Computed values

Ba2SrB6O12 [R-3c, no. 167]
functional: r2SCAN shifted to the HSE06 gap
refractive index at long wavelengths: 1.63
electronic permittivity: 2.64
refractive index at 589 nm: 1.64
birefringence at long wavelengths: 0.081
birefringence at 589 nm: 0.085
Abbe number: 69

HfHSeI [R3m, no. 160]
functional: r2SCAN+rVV10 shifted to the HSE06 gap
refractive index at long wavelengths: 2.79
electronic permittivity: 7.81
refractive index at 589 nm: 3.03
birefringence at long wavelengths: 0.143
birefringence at 589 nm: 0.207
onset of direct absorption at 1 per μm: 2.95 eV